Calculated properties

Pt4S3Se5, atomically thin sheet by HSE12s (remark: doubtful) -> ionization potential (IP) 6.16 eV
(010)-oriented BiSb3Te6 surface (space group #11), thickness t = 6.4 Å by r2SCAN -> ionization potential (IP) 4.43 eV
(010)-oriented CuLaSrSe3 surface (space group #11), thickness t = 4.1 Å by HSE06 -> ionization potential (IP) 5.60 eV
(110)-oriented CrPdO4 surface (space group #109), thickness t = 4.5 Å by LDA -> ionization potential (IP) 7.03 eV
(100)-oriented Li4OBr2 surface (space group #139), thickness t = 3.9 Å by r2SCAN+D3(BJ)-ATM -> ionization potential (IP) 5.96 eV
(11-20)-oriented Be2LiNaAs2 surface (space group #164), thickness t = 5.7 Å by TASK -> ionization potential (IP) 4.59 eV
(010)-oriented KCsC2 surface (space group #62), thickness t = 8.8 Å by PBEsol -> ionization potential (IP) 3.36 eV
(100)-oriented HgAg2GeTe4 surface (space group #121), thickness t = 15.8 Å by r2SCAN+D3(BJ) -> ionization potential (IP) 5.61 eV
(110)-oriented NbHoBa2O6 surface (space group #225), thickness t = 5.9 Å by HSE06 -> ionization potential (IP) 5.96 eV
ZnO (space group R3m), (11-20) surface, 9.7 Å film by HISS -> ionization potential (IP) 7.45 eV [measured: ZnO (P63mc): ionisation energy 7.92 eV]
(110)-oriented AgNaC2 surface (space group #123), thickness t = 7.9 Å by r2SCAN -> ionization potential (IP) 5.51 eV
(001)-oriented cotunnite-type MnF2 surface, thickness t = 6.9 Å by HSEsol (remark: not the ground state) -> ionization potential (IP) 7.52 eV
(010)-oriented Cd2Cs2OSe2 surface (space group #12), thickness t = 8.7 Å by r2SCAN+D4 -> ionization potential (IP) 4.48 eV
(11-20)-oriented LiO surface (space group #187), thickness t = 4.7 Å by PBEsol -> ionization potential (IP) 3.70 eV
CdGeTeO6 (space group P312), (11-20) surface, 7.6 Å film by mBEEF -> ionization potential (IP) 7.64 eV
(0001)-oriented AmCl3 surface (space group #176), thickness t = 8.2 Å by MVS -> ionization potential (IP) 6.77 eV
(100)-oriented CuAg2PS4 surface (space group #82), thickness t = 11.1 Å by HSE03 -> ionization potential (IP) 6.33 eV
(001)-oriented MgS surface (space group #136), thickness t = 10.2 Å by vdW-DF-cx -> ionization potential (IP) 6.13 eV
Ba2CdBi2 (space group Cmc21), (100) surface, 7.5 Å film by HSEsol -> ionization potential (IP) 3.82 eV
(11-20)-oriented YLaGeSe surface (space group #160), thickness t = 4.2 Å by PBEsol -> ionization potential (IP) 3.51 eV
(100)-oriented WSnCdO6 surface (space group #102), thickness t = 7.3 Å by PBEsol -> ionization potential (IP) 7.45 eV
(010)-oriented Ga3InN2Sb2 surface (space group #8), thickness t = 9.5 Å by v2-sregTM -> ionization potential (IP) 4.78 eV
(110)-oriented Sn2PbSSe2 surface (space group #139), thickness t = 14.8 Å by r2SCAN -> ionization potential (IP) 3.91 eV
(100)-oriented HgCd2Te3 surface (space group #31), thickness t = 6.9 Å by r2SCAN -> ionization potential (IP) 5.35 eV
(11-20)-oriented HgCd3S2Se2 surface (space group #160), thickness t = 4.2 Å by LDA -> ionization potential (IP) 5.89 eV
LiAuS2 (space group C2/m), (110) surface, 12.6 Å film by SCAN -> ionization potential (IP) 5.53 eV
MoWS2Te2 (space group #6), atomically thin sheet, 3-layer-thick film by optB86b-vdW (remark: doubtful) -> ionization potential (IP) 5.08 eV
(100)-oriented ZnCa2NAs surface (space group #11), thickness t = 6.3 Å by HSE06 -> ionization potential (IP) 2.74 eV
SnPdSe4 (space group #12), atomically thin sheet, layer number N = 1 by r2SCAN -> ionization potential (IP) 5.89 eV
(110)-oriented NaCl-type BaPo surface, thickness t = 5.0 Å by PBEsol -> ionization potential (IP) 4.33 eV
KBS2 (space group R-3c), (10-11) surface, 10.7 Å film by LDA -> ionization potential (IP) 5.35 eV
Zr3Se4Te2, tellurium-site sulfur in a sheet, 10% S doping by TASK -> ionization potential (IP) 5.38 eV